F5 Se2 Si1 (space group #12) was studied in LDA, where its DOS near E_F (about ±0.2 eV) equals 0.126 states/eV per atom.
Within r2SCAN, LiRh2Sn (space group Fm-3m) is found to have a DOS near E_F (about ±0.2 eV) of 0.293 states/eV per atom and a Fermi velocity averaged over the Fermi surface of 7.736 10⁵ m/s.
Within HSE06, Mo1 Ni1 Pt1 V1 (space group #47) is found to have a DOS near E_F (about ±0.2 eV) of 0.641 states/eV per atom and a Fermi velocity averaged over the Fermi surface of 3.758 10⁵ m/s.
Within r2SCAN, Mo5Ru3 (space group Cmmm) (on the lattice of Ta5Ru3) is found to have a DOS near E_F (about ±0.2 eV) of 0.978 states/eV per atom.
O2 Sb1 Sm2 (space group #139) was studied in PBEsol+SOC, where its DOS near E_F (about ±0.2 eV) equals 3.008 states/eV per atom, its maximum local spin moment equals 5.070 Bohr magnetons and its maximum magnitude of the site-projected orbital moment equals 2.103 Bohr magnetons.
Within HSE12s, Ni1 V1 (space group #11) (+1.6% [010] uniaxial strain) is found to have a DOS near E_F (about ±0.2 eV) of 0.859 states/eV per atom, a Fermi velocity averaged over the Fermi surface of 3.486 10⁵ m/s, a strain energy per atom of 2.718 meV per atom and a σ_uniaxial (tensile > 0) of 4.345 GPa.
Mo1 Sn1 W6 (space group #200) (keeping the Nb6MoSn lattice) was studied in optB88-vdW (remark: doubtful), where its DOS near E_F (about ±0.2 eV) equals 0.682 states/eV per atom.
Hf2NbAs (space group P4/mmm) was studied in HSE06, where its DOS near E_F (about ±0.2 eV) equals 0.392 states/eV per atom, its Fermi velocity averaged over the Fermi surface equals 5.309 10⁵ m/s, its Hill shear modulus equals 85.12 GPa, its isotropic Young's modulus in the Voigt–Reuss–Hill (VRH) scheme equals 213.4 GPa, its elastic constant C11 equals 252.3 GPa and its elastic constant C12 equals 115.4 GPa.